compound & symmetry & system & functional & remark & result \\
\hline
intermediate of the gas-phase silylation Ti(N(CH3)2)4 + SiH2Cl2 → Ti(N(CH3)2)3(SiHCl2) + HN(CH3)2 & - & spin singlet, having only the reactant's Ti-N and the product's H-N among the reacting bonds & PBE0-D3(BJ)//ωB97X-D3(BJ) & not checked against measurements & enthalpy at 298 K relative to the separated reactants 51.4 kJ/mol \\
amorphous SiO2 with 4.1 OH per nm² & - & band of the Si-O stretch of O bonded to Ru and Si (the higher in wavenumber of 2 such; one mode per cell) at the reacting site after the step O-H* + O-Ru(C5H5)* → (O)2Ru* + CpH (earlier: RuCp2 binds at O-H and loses Cp as CpH), 1.5 nm² cell & r2SCAN+rVV10 & one small patch, and a learned potential made the glass; the product may have lower forms & mean length of the stretching bonds 1.603 Å; Cartesian force constant between the bond's two atoms (along the bond) 28.8 eV/Å²; share of the named motion in the band 69 % \\
nickel disilicide & Fm$\bar{3}$m & Ag diffusion by exchange with a vacancy, starting from an Ag_Ni–V_Ni pair, whose minimum-energy arrangement puts Ag on the Si sublattice & PBEsol on r2SCAN geometries & not checked against measurements; the host rearranges differently round the pair and the lone vacancy & solute-vacancy binding energy (positive if they attract) 0.85 eV \\
a rearranged form of bare monoclinic ZrO2(001), after replacing 5.6 O per nm² by 2 Cl each & - & 1.07 nm² cell & r2SCAN+rVV10 & a rebuilt layer, which a real surface needn't reach & mean Bader charge before the modification (surface Zr bonded to 2 Cl of the added atoms) 2.61 e; mean Bader charge after the modification (surface Zr bonded to 2 Cl of the added atoms) 2.62 e; mean length of the intact back bonds to O before the modification (surface Zr bonded to 2 Cl of the added atoms) 2.154 Å; mean length of the intact back bonds to O after the modification (surface Zr bonded to 2 Cl of the added atoms) 2.118 Å \\